Calculated properties

| Formula | Symmetry | Functional | Bulk modulus [GPa] |
|---|---|---|---|
| Bi₅Fe₂O₁₂ | C2/m | r2SCAN+U | 132 |
| CuAu-I ordered As₂GaIn | P4̄m2 | r2SCAN | 64 |
| FeGaGe | Fddd | r2SCAN | 84 |
| CdCu₂S₃SeSn | Cm | r2SCAN+rVV10 | 72 |
| TiTaMo | C2/m | r2SCAN | 190 |
| Cs₂Se₃Zr | Cmcm | r2SCAN | 21 |
| GaNb₅Sb₂ | I4/mcm | r2SCAN | 174 |
| Lu2Mo4O15 | P21/c | r2SCAN | 51 |
| CdZr₂ | I4/mmm | r2SCAN | 86 |
| ilmenite potassium metaantimonate | - | r2SCAN | 77 |
| S₄SeZn₅ | I4̄ | r2SCAN+rVV10 | 78 |
| As₂Li₄O₈Zn | P2₁/c | r2SCAN+U | 57 |